At the optPBE-vdW level, CGe2Si5 [R3m] shows a N(E) within ~0.2 eV of EF of 0.065 states/eV per atom.

According to LDA, Ru2N (ruthenium nitride) [R-3m, rhombohedral] (P = 8 GPa) has a N(E) within ~0.2 eV of EF of 0.959 states/eV per atom and a mean Fermi velocity ⟨vF⟩ of 4.784 10⁵ m/s.

According to PBEsol+SOC, iron digermanide [I4/mcm, tetragonal] has a N(E) within ~0.2 eV of EF of 0.500 states/eV per atom, a maximum atom-resolved spin moment of 1.331 Bohr magnetons and a largest magnitude of the atomic orbital moment μL of 0.022 Bohr magnetons. Experimentally, FeGe2 (I4/mcm) has an ordered moment of 1 μB (for Fe, 4.2 K, approximate).

According to HSE06, Ta2NbV3C3 (tantalum niobium vanadium carbide) [P3m1, trigonal] (remark: doubtful: the average over energy may be far from the value at the Fermi level itself, and can even change the other way) has a N(E) within ~0.2 eV of EF of 0.262 states/eV per atom.